Calculated properties

1. Pt2SrZn2Zr (P-3m1, No. 164): DFT-r2SCAN formation energy -0.80 eV/atom
2. Sr2La2CoFeO8 (Pm): r2SCAN+U formation energy -2.81 eV/atom
3. Fe2Ge2Ho (I4/mmm, No. 139): DFT-r2SCAN formation energy -0.48 eV/atom
4. BiK2O6Pa (Fm-3m, No. 225): DFT-r2SCAN formation energy -2.35 eV/atom
5. Ge6Ni7Sc4 (Im-3m, No. 229): DFT-r2SCAN formation energy -0.67 eV/atom
6. Cu2RuY8 (C2/m, No. 12): DFT-r2SCAN formation energy -0.16 eV/atom
7. CsAcSe2 (R-3m): r2SCAN+rVV10 formation energy -2.10 eV/atom
8. WNiPt6 (I4/mmm): DFT-r2SCAN formation energy -0.18 eV/atom
9. CsHS (I4/m, No. 87): r2SCAN+rVV10 formation energy -0.97 eV/atom [expt.: CsHS (Pm-3m): formation enthalpy = -263.2 kJ/mol]
10. Ag3SSe (C2/m, No. 12): DFT-r2SCAN formation energy -0.03 eV/atom
11. Sr5La3Mn4W4O24 (P1): r2SCAN+U formation energy -2.85 eV/atom
12. TiRhZn (P-3m1): DFT-r2SCAN formation energy -0.64 eV/atom